crystal & space group & case & functional & result \\
\hline
HfNb$_2$P & Cmcm & - & MACE-MPA-0 (machine-learned potential) & formation energy -0.75 eV per atom \\
FeHg & P4/mmm & in the PtFe lattice & WC & density of states within about 0.4 eV of the Fermi level 1.621 states/eV per atom; largest spin moment on one atom 1.975 μB \\